When the (100) surface of SrAu2Zn2 (P4/nmm) (6.8 Å film) is calculated with LDA (remark: doubtful: the k-mesh, or the interpolation on it, may be too coarse), the DOS within ~0.2 eV of E_F is 0.339 states/eV per atom.

When the (001) surface of Ag8Al (I4/mmm) (6.1 Å film) is calculated with optB88-vdW (remark: doubtful: the k-mesh, or the interpolation on it, may be too coarse), the DOS within ~0.2 eV of E_F is 0.299 states/eV per atom.

We ran GGA-PBEsol on a (110) film of Ti3TaNb (about 10 Å thick (on the ordered crystal's own axes), with Hf for the outermost Nb) and found that its DOS within ~0.2 eV of E_F is 1.602 states/eV per atom.

When ZnCoRhTa (I-4m2, no. 119) is calculated with LDA, the DOS within ~0.2 eV of E_F is 0.370 states/eV per atom and the mean Fermi speed is 5.112 10⁵ m/s.

We ran N12 on the (100) surface of Ti6RuFe (I4/mmm) (10.6 Å film) and found that its DOS within ~0.2 eV of E_F is 1.240 states/eV per atom.

We ran GGA-PBEsol on the (100) facet of GaAu2La2 (P4/mbm, no. 127) (7.9 Å film) (remark: doubtful) and found that its DOS within ~0.2 eV of E_F is 0.919 states/eV per atom.

When the (100) facet of ZrYAs (P4/nmm, no. 129) (6.1 Å film) is calculated with vdW-DF-cx, the DOS within ~0.2 eV of E_F is 1.218 states/eV per atom.

We ran GGA-PBEsol on the (100) facet of SnIn2Au6 (C2/m, no. 12) (4.3 Å film) and found that its DOS within ~0.2 eV of E_F is 0.367 states/eV per atom.

When Y2PdGa (Fm-3m) is calculated with LDA, the DOS within ~0.2 eV of E_F is 0.675 states/eV per atom, the mean Fermi speed is 4.300 10⁵ m/s, the G_Hill is 24.65 GPa, the aggregate Young's modulus Y (VRH) is 67.94 GPa, the elastic constant C11 is 110.8 GPa and the elastic constant C12 is 83.72 GPa.

We ran r²SCAN on the (101) facet of Zn2Cu4Y (I4/mmm, no. 139) (3.9 Å film) and found that its DOS within ~0.2 eV of E_F is 0.550 states/eV per atom.

We ran optPBE-vdW on Zn4Th (I4/mmm, no. 139) and found that its DOS within ~0.2 eV of E_F is 0.546 states/eV per atom.

When the (100) facet of Ba2O (P4/nmm, no. 129) (10.1 Å film) is calculated with AM05 (remark: doubtful), the DOS within ~0.2 eV of E_F is 0.857 states/eV per atom.

When the (010) facet of MnP-type iridium monosilicide (6.5 Å film) is calculated with LDA, the DOS within ~0.2 eV of E_F is 0.457 states/eV per atom.

When the (010) facet of ordered Hf0.5Zr1.5N (Amm2, no. 38) (11.4 Å film) is calculated with HSEsol, the DOS within ~0.2 eV of E_F is 0.434 states/eV per atom.

We ran r2SCAN-L on HfIrCuAl (F-43m) and found that its DOS within ~0.2 eV of E_F is 0.591 states/eV per atom and its mean Fermi speed is 4.225 10⁵ m/s.

We ran r2SCAN-L on the (110) facet of half-Heusler BiAuCa (19.4 Å film) and found that its DOS within ~0.2 eV of E_F is 0.153 states/eV per atom.

When a 2D sheet of SnNbS2Se2 (C2/m, no. 12) (1 layer) is calculated with rev-vdW-DF2, the DOS within ~0.2 eV of E_F is 0.435 states/eV per atom.

When the (10-10) surface of CrNi5 (P-62m) (7.4 Å film) is calculated with HSE06, the DOS within ~0.2 eV of E_F is 0.206 states/eV per atom, the spin polarisation near the Fermi level is -12.22 % and the highest spin magnetic moment among all atomic sites is 3.131 Bohr magnetons.

When the (100) facet of Pt4Mo (I4/m, no. 87) (9.3 Å film) is calculated with GAM, the DOS within ~0.2 eV of E_F is 0.926 states/eV per atom.

We ran GGA-PBEsol on Ga2Mg4Sr (Cmmm, no. 65) and found that its DOS within ~0.2 eV of E_F is 0.421 states/eV per atom, its G_Hill is 27.22 GPa, its aggregate Young's modulus Y (VRH) is 66.98 GPa, its polycrystalline Poisson's ratio ν (Hill average) is 0.230, its polycrystalline P-wave velocity is 4.856 km s⁻¹ and its isotropic aggregate V_S is 2.874 km s⁻¹.

When a thin (11-20)-oriented layer of NbCaB4 (about 8 Å thick, with Sr for the outermost Ca) is calculated with HSE06, the DOS within ~0.2 eV of E_F is 0.310 states/eV per atom.

We ran r²SCAN on the (010) facet of In2Zn4Zr3 (C2/m, no. 12) (6.6 Å film) and found that its DOS within ~0.2 eV of E_F is 0.896 states/eV per atom.

We ran GGA-PBEsol on the (10-10) surface of Y6MnSn2 (P-62m) (20.9 Å film) and found that its DOS within ~0.2 eV of E_F is 0.965 states/eV per atom, its spin polarisation near the Fermi level is 18.20 % and its highest spin magnetic moment among all atomic sites is 2.548 Bohr magnetons.

When the (100) surface of Fe5Ni7 (C2/m) (10.5 Å film) is calculated with r²SCAN, the DOS within ~0.2 eV of E_F is 0.650 states/eV per atom, the spin polarisation near the Fermi level is -62.42 % and the highest spin magnetic moment among all atomic sites is 3.251 Bohr magnetons.